Simulation summary

r²SCAN gives monoclinic Pt8ZnAl2 [C2/m, No. 12] a V_zz at the Zn nucleus of -4.66 ×10²¹ V/m², a Zn quadrupolar asymmetry parameter η_Q of 0.02, a Zn quadrupolar coupling magnitude of 13.8 MHz, a Zn NQR frequency ν_NQR (highest line) of 4.13 MHz, a V_zz at the Al nucleus of -1.53 ×10²¹ V/m² and an Al quadrupolar asymmetry parameter η_Q of 0.17.
r²SCAN+rVV10 gives rhombohedral CoPt3O8 [R-3m, No. 166] an electron effective mass m* of 5.60 m_0.
r²SCAN+SOC gives tetragonal SrRh2Cu4 [I4/mmm, No. 139] a magnetocrystalline anisotropy constant of -4.55 MJ/m³, a magnetocrystalline anisotropy energy of -1.5 meV per magnetic atom and a spin-only saturation magnetization μ₀M_s of 0.13 T.
r²SCAN gives tetragonal La5Ir3 [P4/ncc, No. 130] a DOS(E_F) of 0.82 per eV per atom.
r²SCAN predicts that orthorhombic La5CoAu2 [Pbam, No. 55] has a lanthanum 5d occupation number per atom of 2.3, an occupied La 5d band center relative to the Fermi level of -1.55 eV, a lanthanum 4f occupation number per atom of 0.2, an occupied La 4f band center relative to the Fermi level of -1.50 eV, a cobalt 3d occupation number per atom of 7.9 and an occupied Co 3d band center relative to the Fermi level of -1.84 eV.
HSE predicts that KNiCoCl6 [P312] has a calculated band gap E_g of 3.24 eV.
r²SCAN+rVV10 gives monoclinic C12H14CuN4O4 [P21, No. 4] an average volume per atom of 9.4 Å³/atom.
r²SCAN shifted to the HSE06 gap gives monoclinic Ti2NiPtGe2 [Pm, No. 6] a RI (long-wavelength limit) of 4.27, an ε_inf of 18.3, an index of refraction at 589 nm of 6.00, a birefringence Δn at long wavelengths of 0.060, a refractive-index anisotropy at 589 nm of 0.227 and a threshold energy for direct absorption of 1 per micrometer of 1.52 eV.
r²SCAN+rVV10 gives rhombohedral RaCeAs2 [R-3m, No. 166] a calculated band gap E_g of 0.73 eV.
r²SCAN predicts that monoclinic Ba2PtPuO6 [C2/m, No. 12] has a m*_h,∥c of 0.40 m_0 and a m_h* (∥ b) of 0.73 m_0.
r²SCAN+rVV10 gives GeSbS [Pnna] a m*_DOS,h of 2.5 m_0, a valence-band effective DOS at room temperature of 1e+20 cm^-3 and an energy spacing of the two uppermost valence bands of 0.00 eV.
r²SCAN predicts that tetragonal Nb2Zn [P42/mnm, No. 136] has a PDOS(E_F) of niobium 4d orbitals per eV per atom of Nb of 1.00 and a PDOS(E_F) of zinc 3d orbitals per eV per atom of Zn of 0.031.
r²SCAN predicts that Ba2AgInO4 [P4/mmm] has an average volume of silver atoms by Bader partitioning of 30.6 Å³, an average volume of barium atoms by Bader partitioning of 25.5 Å³, an average volume of indium atoms by Bader partitioning of 10.8 Å³ and an average volume of oxygen atoms by Bader partitioning of 14.1 Å³.
r²SCAN predicts that tetragonal PrBiO2Cl2 [P4mm, No. 99] has an energy spacing of the two uppermost valence bands of 0.52 eV.
r²SCAN gives Ta5Ga3B [P63/mcm] an ε_2^inter(3 eV) of 15 and an ε_2^inter(5 eV) of 12.
r²SCAN+U gives rhombohedral NiIn2SnO6 [R3, No. 146] a dE_g/dP of 16.4 meV/GPa, a calculated bandgap volume deformation potential α_V of -2.84 eV, a calculated hydrostatic deformation potential of the lowest direct gap (dE/d ln V) of -2.79 eV, a relative change in magnetic moment per unit volumetric strain, (dM/M)/(dV/V) of 0.00 and an incompressibility K of 173 GPa.
r²SCAN predicts that tetragonal FePd9Sn2 [P4/mmm, No. 123] has a net magnetization of 0.39 μB per atom.
r²SCAN+rVV10 gives PdAuBi6 [R-3] a ρλ figure of merit along the worst transport axis of 15.4 ×10⁻¹⁶ Ω m².
r²SCAN+U predicts that Mg7FeSi4O16 [P-1] has an average volume per atom of 10.4 Å³/atom.
r²SCAN predicts that LaFeCoB2 [I-4m2] has an ε_2^inter(0.5 eV) of 56, an ε_2^inter(0.75 eV) of 30, an ε_2^inter(1 eV) of 18, an ε_2^inter(1.25 eV) of 16, an ε_2^inter(1.5 eV) of 17 and an ε_2^inter(2 eV) of 16.
HSE gives monoclinic K2CaSn2S4 [C2/m, No. 12] a calculated band gap E_g of 1.60 eV.
r²SCAN predicts that LuFe6Ga6 [Immm] has a PDOS(E_F) of lutetium 5d orbitals per eV per atom of Lu of 0.36, a PDOS(E_F) of lutetium 4f orbitals per eV per atom of Lu of 0.002, a PDOS(E_F) of iron 3d orbitals per eV per atom of Fe of 0.48, a PDOS(E_F) of gallium 4s orbitals per eV per atom of Ga of 0.024 and a PDOS(E_F) of gallium 4p orbitals per eV per atom of Ga of 0.26.
r²SCAN predicts that TmPt2Sn [P63/mmc] has an average volume of thulium atoms by Bader partitioning of 14.4 Å³, an average volume of platinum atoms by Bader partitioning of 22.8 Å³ and an average volume of tin atoms by Bader partitioning of 18.6 Å³.
r²SCAN gives the Mössbauer signal from 193Ir nuclei in rhombohedral Sc3Ir4In [R-3m, No. 166] an average isomer shift relative to Ir metal of 0.27 mm/s.
r²SCAN+U predicts that Na2MnF5 [P21/c] has a C46 of -3.0 GPa.
r²SCAN+rVV10 gives orthorhombic Ba2MgAlTe5 [Cmc21, No. 36] an E_f of -1.26 eV/atom.
r²SCAN gives LaRh2Ga [R-3m] a ρλ figure of merit along the worst transport axis of 18.4 ×10⁻¹⁶ Ω m².
r²SCAN predicts that LiSmGe [P-62m] has a plasma energy ħω_p of 0.62 eV, a v_F,rms of 3.77 ×10⁵ m/s, a resistivity–mean free path product (ρλ) of 584 ×10⁻¹⁶ Ω m², a lowest free-carrier plasma energy of 0.38 eV, a plasma frequency along the direction where it is highest of 0.92 eV and a best-axis ρλ of 295 ×10⁻¹⁶ Ω m².
r²SCAN+rVV10 gives Sr3Ce2HfAs6 [C2/m] an electron effective mass m* of 28.00 m_0.
r²SCAN gives rhombohedral silver antimony selenide [R-3m, No. 166] a DOS(E_F) of 0.009 per eV per atom.
r²SCAN predicts that monoclinic V10Mo [C2/m, No. 12] has a PDOS(E_F) of vanadium 3d orbitals per eV per atom of V of 1.16 and a PDOS(E_F) of molybdenum 4d orbitals per eV per atom of Mo of 0.46.
r²SCAN predicts that monoclinic ScNb3Mn8 [Cm, No. 8] has a C46 of -0.2 GPa.